Calculated properties

Compound & Symmetry & Method & Result \\
\hline
GeSnO$_3$ & No. 160 & MACE-MPA-0 (machine-learned potential) & VRH shear modulus G 39.20 GPa; polycrystalline Young's modulus (Hill) 102.7 GPa; elastic stiffness constant C$_{11}$ 187.8 GPa; elastic stiffness constant C$_{12}$ 98.18 GPa; elastic stiffness constant C$_{13}$ 42.18 GPa; elastic stiffness constant C$_{33}$ 115.2 GPa \\
Mg$_3$ZnTi$_2$Si$_2$O$_{12}$ & No. 1 & SevenNet-l3i5+D3(BJ) (machine-learned potential) & VRH shear modulus G 52.89 GPa; polycrystalline Young's modulus (Hill) 134.8 GPa; Poisson's ratio ν$_H$ in the Hill approximation 0.275; isotropic aggregate V$_P$ 6.823 km/s; isotropic aggregate V$_S$ 3.804 km/s; Debye temperature Θ$_D$ from the average sound velocity 567.8 K \\
Fe$_2$AgMg$_3$ & No. 123 & MACE-MPA-0 (machine-learned potential) & VRH shear modulus G 35.87 GPa; polycrystalline Young's modulus (Hill) 92.45 GPa; elastic stiffness constant C$_{11}$ 143.0 GPa; elastic stiffness constant C$_{12}$ 29.40 GPa; elastic stiffness constant C$_{13}$ 56.67 GPa; elastic stiffness constant C$_{33}$ 90.18 GPa \\
InHOSe & No. 11 & PBEsol & VRH shear modulus G 13.76 GPa; polycrystalline Young's modulus (Hill) 37.39 GPa; Poisson's ratio ν$_H$ in the Hill approximation 0.358; isotropic aggregate V$_P$ 3.454 km/s; isotropic aggregate V$_S$ 1.624 km/s \\
lithium niobate-type magnesium metatitanate & - & rigid-ion Morse (force field) & VRH shear modulus G 103.7 GPa; polycrystalline Young's modulus (Hill) 264.3 GPa; elastic stiffness constant C$_{11}$ 344.7 GPa; elastic stiffness constant C$_{12}$ 127.0 GPa; elastic stiffness constant C$_{13}$ 119.3 GPa; elastic stiffness constant C$_{33}$ 333.1 GPa \\
AlSc$_2$CSn & No. 123 & PET-OMAD-S (machine-learned potential) & VRH shear modulus G 69.89 GPa; polycrystalline Young's modulus (Hill) 171.4 GPa; elastic stiffness constant C$_{11}$ 213.8 GPa; elastic stiffness constant C$_{12}$ 33.08 GPa; elastic stiffness constant C$_{13}$ 60.94 GPa; elastic stiffness constant C$_{33}$ 202.3 GPa \\
RbAgHgS2 & I-4m2 & PBEsol & VRH shear modulus G 11.41 GPa; polycrystalline Young's modulus (Hill) 30.50 GPa; elastic stiffness constant C$_{11}$ 70.13 GPa; elastic stiffness constant C$_{12}$ 15.86 GPa; elastic stiffness constant C$_{13}$ 18.19 GPa \\
LaPt$_2$P & No. 65 & MACE-MPA-0 (machine-learned potential) & VRH shear modulus G 36.13 GPa; polycrystalline Young's modulus (Hill) 99.14 GPa; Poisson's ratio ν$_H$ in the Hill approximation 0.372; isotropic aggregate V$_P$ 3.866 km/s; isotropic aggregate V$_S$ 1.746 km/s; Debye temperature Θ$_D$ from the average sound velocity 217.3 K \\
Ir$_8$Ni$_3$ & No. 12 & PET-OMat-S (machine-learned potential) & VRH shear modulus G 147.0 GPa; polycrystalline Young's modulus (Hill) 379.0 GPa; Poisson's ratio ν$_H$ in the Hill approximation 0.289; isotropic aggregate V$_P$ 5.104 km/s; isotropic aggregate V$_S$ 2.779 km/s; Debye temperature Θ$_D$ from the average sound velocity 386.7 K \\
Ta7Nb & C2/m & PET-OMat-S (machine-learned potential) & VRH shear modulus G 31.15 GPa; polycrystalline Young's modulus (Hill) 88.48 GPa; Poisson's ratio ν$_H$ in the Hill approximation 0.420; isotropic aggregate V$_P$ 3.829 km/s; isotropic aggregate V$_S$ 1.420 km/s; Debye temperature Θ$_D$ from the average sound velocity 182.2 K \\
Sn$_2$PbCdTe$_4$ & No. 65 & PBEsol & VRH shear modulus G 22.32 GPa; polycrystalline Young's modulus (Hill) 58.13 GPa; Poisson's ratio ν$_H$ in the Hill approximation 0.302; isotropic aggregate V$_P$ 3.284 km/s; isotropic aggregate V$_S$ 1.748 km/s; Debye temperature Θ$_D$ from the average sound velocity 186.4 K \\
PdGeSi & No. 129 & MACE-MPA-0 (machine-learned potential) & VRH shear modulus G 10.98 GPa; polycrystalline Young's modulus (Hill) 31.54 GPa; elastic stiffness constant C$_{11}$ 101.2 GPa; elastic stiffness constant C$_{12}$ 71.24 GPa; elastic stiffness constant C$_{13}$ 70.71 GPa; elastic stiffness constant C$_{33}$ 118.7 GPa \\
vacancy-ordered double perovskite rubidium hexabromopalladate(IV) & - & BEEF-vdW & VRH shear modulus G 5.67 GPa; polycrystalline Young's modulus (Hill) 14.60 GPa; Poisson's ratio ν$_H$ in the Hill approximation 0.287 \\
Ta2W4C3N3 & P3m1 & PET-OMat-S (machine-learned potential) & VRH shear modulus G 201.3 GPa; polycrystalline Young's modulus (Hill) 506.3 GPa; elastic stiffness constant C$_{11}$ 633.6 GPa; elastic stiffness constant C$_{12}$ 200.5 GPa; elastic stiffness constant C$_{13}$ 187.5 GPa; elastic stiffness constant C$_{33}$ 718.8 GPa \\
Cd3Hg4Se2Te5 & R3m & SevenNet-0 (machine-learned potential) & VRH shear modulus G 9.29 GPa; polycrystalline Young's modulus (Hill) 25.61 GPa; elastic stiffness constant C$_{11}$ 49.35 GPa; elastic stiffness constant C$_{12}$ 28.62 GPa; elastic stiffness constant C$_{13}$ 26.74 GPa; elastic stiffness constant C$_{33}$ 55.15 GPa \\
Ti$_2$SiMoC$_4$ & No. 12 & PET-OMat-S (machine-learned potential) & VRH shear modulus G 153.6 GPa; polycrystalline Young's modulus (Hill) 385.6 GPa; Poisson's ratio ν$_H$ in the Hill approximation 0.255; isotropic aggregate V$_P$ 9.113 km/s; isotropic aggregate V$_S$ 5.226 km/s; Debye temperature Θ$_D$ from the average sound velocity 805.4 K \\
Mo$_2$RuTe$_4$ & No. 2 & PET-OMat-S (machine-learned potential) & VRH shear modulus G 23.62 GPa; polycrystalline Young's modulus (Hill) 59.20 GPa; Poisson's ratio ν$_H$ in the Hill approximation 0.253; isotropic aggregate V$_P$ 3.109 km/s; isotropic aggregate V$_S$ 1.787 km/s; Debye temperature Θ$_D$ from the average sound velocity 200.1 K \\
trigonal BaMoPO6 & P312 & PET-OMat-S (machine-learned potential) & VRH shear modulus G 49.17 GPa; polycrystalline Young's modulus (Hill) 127.8 GPa; elastic stiffness constant C$_{11}$ 238.0 GPa; elastic stiffness constant C$_{12}$ 135.9 GPa; elastic stiffness constant C$_{13}$ 24.07 GPa; elastic stiffness constant C$_{33}$ 165.7 GPa \\
monoclinic Sc2MnC2 & C2/m & PET-OMat-S (machine-learned potential) & VRH shear modulus G 69.86 GPa; polycrystalline Young's modulus (Hill) 178.3 GPa; Poisson's ratio ν$_H$ in the Hill approximation 0.276; isotropic aggregate V$_P$ 7.288 km/s; isotropic aggregate V$_S$ 4.053 km/s; Debye temperature Θ$_D$ from the average sound velocity 568.8 K \\
Li$_2$HgSiSe$_3$Te & No. 9 & MACE-MPA-0 (machine-learned potential) & VRH shear modulus G 11.74 GPa; polycrystalline Young's modulus (Hill) 30.82 GPa; maximum phonon frequency at Γ (simulation cell) 418.3 cm^-1; ΔE relative to the Cm configuration -7.821 meV per atom; Poisson's ratio ν$_H$ in the Hill approximation 0.313; isotropic aggregate V$_P$ 3.028 km/s \\
Nb$_4$VC$_4$ & No. 87 & MACE-MPA-0 (machine-learned potential) & VRH shear modulus G 132.8 GPa; polycrystalline Young's modulus (Hill) 333.4 GPa; elastic stiffness constant C$_{11}$ 385.8 GPa; elastic stiffness constant C$_{12}$ 124.2 GPa; elastic stiffness constant C$_{13}$ 122.1 GPa; elastic stiffness constant C$_{33}$ 561.6 GPa \\
orthorhombic IrPdNi5 & Imm2 & PET-OMat-S (machine-learned potential) & VRH shear modulus G 81.72 GPa; polycrystalline Young's modulus (Hill) 216.7 GPa; Poisson's ratio ν$_H$ in the Hill approximation 0.326; isotropic aggregate V$_P$ 5.218 km/s; isotropic aggregate V$_S$ 2.654 km/s; Debye temperature Θ$_D$ from the average sound velocity 385.6 K \\
ordered Si$_{0.5}$Ge$_{0.5}$ & No. 115 & PBEsol & VRH shear modulus G 55.46 GPa; polycrystalline Young's modulus (Hill) 135.7 GPa; elastic stiffness constant C$_{11}$ 163.8 GPa; elastic stiffness constant C$_{12}$ 28.20 GPa; elastic stiffness constant C$_{13}$ 53.82 GPa \\
Cs3RhClF5 & Cm & PBEsol & VRH shear modulus G 5.10 GPa; polycrystalline Young's modulus (Hill) 12.96 GPa; Poisson's ratio ν$_H$ in the Hill approximation 0.272; isotropic aggregate V$_P$ 2.041 km/s; isotropic aggregate V$_S$ 1.143 km/s \\